R3m γ-InSe with 6.25% P_Se (P concentration 1.1×10²¹ cm⁻³), bulk, supercell with neutral dopants, site next to 3 In in the lower (−z) half-layer, fixed undoped r2SCAN+rVV10 lattice, Wyckoff site symmetry 3m, spin-orbit coupling omitted
functional: TASK on r2SCAN+rVV10 geometries
remark: not checked against measurements; another form is close in energy, and other methods may prefer it
ΔE on doping of the lowest split VBM level: -1.059 eV
SW of the lowest VBM sublevel: 7 %
change in energy with doping of the next-to-lowest level arising from valence band edge splitting: 0.251 eV
weight of the second-lowest split VBM level in the spectral function: 91 %

monoclinic ZrO2 in P21/c, Pd on Zr's site, charge +2, spin 1, about C1 symmetry, nucleus: O with 3 Zr at 2.06 to 2.14 Å, 4.75 Å from the atom with the most spin
functional: DD-PBE0 on HSE06 geometries
remark: a lower, rearranged state exists
isotropic part of the ¹⁷O hyperfine tensor: -4.19 MHz
axial component of the ¹⁷O hyperfine tensor, (A∥ − A_iso)/2: -5.97 MHz
atomic spin population (Voronoi partitioning): 0.070 electrons

monoclinic (P21/c) Hf0.5Zr0.5O2 with Se on 6.25% of the anion sites, stress-free, one quasi-random Hf16Zr16O60Se4 cell
functional: r2SCAN+rVV10
average Bader charge of Hf: 2.71 e
average Bader charge of Zr: 2.61 e
average Bader charge of O: -1.35 e
average Bader charge of Se: -1.04 e

monoclinic hafnia in No. 14, W in an interstitial position (Wᵢ), M_tot = 1 μ_B at q = +3, M_tot = 0 μ_B at q = +2
functional: DD-r2SCAN
charge-state transition level (+3/+2) referenced to the VBM: 3.69 eV
charge-state transition level (+3/+2) under the CBM: 2.89 eV

a-InGaO (In:Ga = 1:5), O atom (bonded to 1 In and 3 Ga at 1.90 to 2.26 Å), quenched sample no. 7, free of defects
functional: r²SCAN
remark: such values missed their lab check; a learned potential made the glass; the sign means little, as η is near 1
C_Q (e²qQ/h) of ¹⁷O: -2.48 MHz
electric-field-gradient (EFG) asymmetry η: 0.94

Mo in Im-3m, Mn-C pair (Mn on Mo's site and interstitial C), 108-site supercell
functional: RPBE on rescaled r2SCAN geometries
remark: not checked against measurements; the functionals find different magnetic states; the interaction reaches far, so further shells and periodic images may matter; only an order of magnitude, with no vibrational entropy
log10 of the equilibrium association constant K = [XY]/([X][Y]) in dilute solution at 100 °C (pair and free-solute concentrations per host atom): 11.0
log10 of the equilibrium association constant K = [XY]/([X][Y]) in dilute solution at 400 °C (pair and free-solute concentrations per host atom): 6.2

hexagonal osmium in No. 194, unsupported (0001) film with a thickness of 1.08 nm, made, 5-atomic-layer slab, ordered Cl adsorption on the top side at a coverage of 7.7 × 10¹⁴ atoms/cm²
functional: r²SCAN
remark: not checked against measurements; the adsorbed atoms are so close that they probably repel and overlap
[E(slab + n Cl) − E(slab) − (n/2) E(Cl₂)]/n without ZPE: -1.60 eV

Ni-terminated δ-Ni₂Si(100) with subsurface interstitial S, cell convention b < a < c, S, 1.9 nm⁻², most stable site located 2.15–4.3 Å under the surface
functional: BEEF-vdW on rescaled rev-vdW-DF2 geometries
remark: the same calculation in rev-vdW-DF2 missed its lab check on pure metals; the clean slab may be magnetic; a host atom moved far off its site; metastable, as a structure with a displaced host atom lies over 1 eV lower
energy change on absorbing S from H₂S(g) and releasing H₂(g) (negative if energetically favourable): 4.10 eV

cubic indium(III) phosphide in No. 216, Pd on the In site (PdIn), M_tot = 3 μ_B at q = 0, M_tot = 2 μ_B at q = -1
functional: HSE
remark: the spin is unsure
charge-state transition level (0/-1) referenced to the VBM: 0.68 eV
charge-state transition level (0/-1) under the CBM: 0.67 eV

wurtzite aluminum nitride, Ru on the Al site (RuAl), charge +2, spin 1/2, about Cs symmetry, nucleus: N with 3 Al at 1.95 to 1.96 Å and 1 Ru at 1.96 Å, 1.96 Å from the atom with the most spin
functional: PBEsol on HSE06 geometries
isotropic hyperfine parameter A_iso of ¹⁴N: -0.01 MHz
¹⁴N dipolar HFCC A_dip (A∥ = A_iso + 2A_dip): 3.99 MHz
¹⁴N quadrupole coupling constant e²qQ/h: 2.29 MHz
atomic spin population (Voronoi partitioning): 0.068 electrons

β-Si3N4(0001) with 6.0 NH2 and 6.0 NH per nm², etch step (*N)2(*NH)Si(NH2) + HF(g) + HF(g) → (*N)(*NH)SiF(NH2) + *NH + HF(g) (HF breaking the Si-N back bond (to *N), with a second HF as the proton's relay), 1.50 nm² cell
functional: r2SCAN+rVV10
remark: this method missed its lab check on barriers; a better way to the gas may need less; a higher saddle may lie on the way; the saddle covers only a later part of the step
highest overall barrier between any state and a later state, with the desorption step counted: 2.18 eV

otherwise adsorbate-free GaSb(110) surface, reaction AsH2C(CH3)3(g) + CH3* → AsHC(CH3)3* + CH4(g) (exchange with a surface group; the molecule's H atom bonds to the surface group's C atom, and the rest of the molecule stays on the surface) at a surface Ga atom, H* on an Sb next to the site, 1.58 nm² cell
functional: r2SCAN+rVV10
transition-state Bader charge of the reacting Ga atom: 0.59 e
transition-state Bader charge of the reacting C atom: -0.45 e
transition-state Bader charge of the reacting As atom: 0.29 e
transition-state Bader charge of the reacting H atom: 0.17 e